First-principles data

r2SCAN+rVV10 gives HBr adsorbed on a bare ZrN(100) slab (coverage 0.73 per nm², reacted: split into Br (on Zr) and H (on Zr), 1 Br-H bond opened) (remark: the program warned about an electronic state) a change in nonlocal dispersion energy on adsorption of -0.12 eV.